Simulation summary

Crystal  Functional  Remark  Total activation energy for diffusion along [1-10] [eV]  Total activation energy for diffusion along [22-1] [eV]
Cl diffusion along the Σ9 (114)[1-10] STGB in fcc Cu  r2SCAN meta-GGA  this method missed its lab check  1.04  1.41